{"formula": "KNa2TlBr4", "sg": "P2/m, monoclinic", "xc": "DFT (r2SCAN)", "formation energy [eV/atom]": -1.7}
{"formula": "ordered MgSb1.25As0.75", "sg": "P1, triclinic", "xc": "WC", "formation energy [eV/atom]": -0.1}
{"formula": "ordered GaP0.4As0.6", "sg": "R3m, rhombohedral", "xc": "optB88-vdW", "remark": "doubtful: it includes the strain energy of another functional's geometry", "formation energy [eV/atom]": -0.4}
{"formula": "Ag3BiTe4", "sg": "I-42m", "xc": "r2SCAN+SOC", "formation energy [eV/atom]": 0.0}